## silanol-terminated SiO<sub>2</sub> (α-cristobalite, (101) face) with 4.9 single ≡Si–OH sites per nm², O atom (bonded to C and Al; accepting 2 H bonds from O) of intact adsorbed AlMe2(OiPr), coverage = 0.61/nm2
PBEsol ΔSCF on r²SCAN+rVV10 geometries results
remark: its lab check passed, but had no case like this
O 1s XPS peak position on a binding-energy scale zeroed at the adsorbate-free surface's vacuum level and calibrated with one measured line: 536.98 eV
O 1s BE shift from the substrate signal: -0.96 eV

## amorphous Al<sub>2</sub>O<sub>3</sub> with 7.2 OH groups/nm², surface O atom (bonded to H and Al, and to Si of the adsorbate; 0.1 Å below the adsorbate-free surface's top heavy atom) beside intact adsorbed SiH3Cl, coverage = 0.90/nm2
r²SCAN ΔSCF on r²SCAN+rVV10 geometries results
remark: its lab check passed, but had no case like this; one small patch, and a learned potential made the glass; the surface is metastable, as it has a lower form; a bond of the surface opens
O 1s XPS peak position on a binding-energy scale zeroed at the adsorbate-free surface's vacuum level and calibrated with one measured line: 538.15 eV
O 1s BE shift from the substrate signal: 2.12 eV
O 1s CLS in the initial-state approximation, relative to the substrate peak: 1.31 eV
final-state contribution to the O 1s core-level shift relative to the substrate peak: 0.81 eV